DFT results

gaseous MgCl(OH)⁻, doublet, anion of: chloro(hydroxo)magnesium / ωB97X-D3(BJ) / magnesium–chlorine distance 2.307 Å / magnesium–oxygen distance 1.871 Å / Cl–Mg–O angle 122 deg